HISS gives an O vacancy with added H and NH2 near the interface of SiO2 on Si(001) (model 2) (0.8 Å into the Si from interface 1) (remark: one site in one model; a lower structure may be missing; the same calculation in HSE06 missed its lab check) an ε(+2/0) − E<sub>VBM</sub>, Si of 0.38 eV.